{"formula": "LuHf2Zr", "sg": "P-6m2", "case": "(11-20) slab, 6.4 Å thick film", "xc": "GGA-PBEsol", "E_surf [J m-2]": 1.72}
{"formula": "MgAgAs-type TiPtGe", "case": "Co-on-Pt substitution, substitution level 1/8", "xc": "GGA-PBEsol", "remark": "doubtful", "net magnetic moment of the simulation cell (spin only) [Bohr magnetons]": 0.000, "highest spin moment of any atom [Bohr magnetons]": 0.000}
{"formula": "Se", "sg": "P3121", "case": "neutral Cu interstitial, 27-atom cell, from the pure elements", "xc": "DFT-LDA", "energy of formation [eV]": 1.27}
{"formula": "InBi", "sg": "P4/nmm", "case": "(100) slab, 12.2 Å thick film", "xc": "PET-OMAD-S (machine-learned potential)", "E_surf [J m-2]": 0.43}
{"formula": "Hf5ZrN4", "sg": "Pm", "xc": "PET-MAD-S 1.6 (machine-learned potential)", "aggregate shear-wave velocity V_S [km/s]": 3.056, "Debye temperature derived from elastic moduli [K]": 419.0}
{"formula": "10H-PbI2", "case": "2D slab, 1-layer slab", "xc": "r2SCAN+D3(BJ)", "E_vac − E_CBM [eV]": 3.68}
{"formula": "2H-MoTe2", "sg": "P63/mmc", "case": "sheet, 2 layers", "xc": "r²SCAN", "E_vac − E_VBM [eV]": 4.95, "experiment": "MoTe2 (P63/mmc): ionisation energy 4.9 eV ((0001) face, photoemission)"}
{"formula": "C", "case": "B at a substitutional site in a sheet, dopant: B, 12.5%", "xc": "r²SCAN", "electron work function [eV]": 5.53}
{"formula": "diamond cubic Si", "xc": "HSE", "theoretical min. direct gap [eV]": 3.319, "experiment": "smallest direct gap 3.4 eV (diamond, approximate)"}
{"formula": "NbMo2", "sg": "Fmmm", "case": "Ta-on-Nb substitution, dopant: Ta, 25%", "xc": "GGA-PBE", "N(E) within ~0.4 eV of E_F [states/eV per atom]": 0.615}
{"formula": "Sc2AlN3", "sg": "Immm", "case": "Ti-on-Sc substitution, substitution level 1/10", "xc": "PET-OMAD-S (machine-learned potential)", "substitution energy [eV]": 0.29}
{"formula": "TaMo2CrN4", "sg": "P-6m2", "case": "neutral vacant Cr site, supercell of 32 atoms", "xc": "GGA-PBEsol", "average nearest-neighbor outward relaxation at the defect site [Å]": 0.056, "largest atomic shift in the host crystal [Å]": 0.156}
{"formula": "TaSnSe4", "sg": "P2/m", "case": "2D slab, thickness of 2 layers", "xc": "r2SCAN+rVV10", "electron work function [eV]": 5.43}
{"formula": "TaTi2SnSe8", "sg": "P2/m", "case": "neutral Li interstitial, 24-atom cell, from the pure elements", "xc": "r²SCAN", "remark": "doubtful: it includes the strain energy of another functional's geometry", "energy of formation [eV]": -1.67}
{"formula": "spinel CuTiCrS4", "sg": "Imma", "xc": "GGA-PBEsol", "mean atomic volume [A^3/atom]": 16.8}
{"formula": "Ta3NiSi4", "sg": "Pm", "case": "As-on-Si substitution (next to 2 Ni, 3 Si and 4 Ta), dopant: As, 25%", "xc": "r²SCAN", "N(E) within ~0.4 eV of E_F [states/eV per atom]": 0.424}